ScCu₂Co [No. 123] by PBEsol → density 7.477 g/cm³, mean distance to the nearest neighbour 2.544 Å, lattice constant a 3.597 Å, lattice constant c 3.964 Å, mean distance from the Cu site to its 12 nearest neighbours 2.632 Å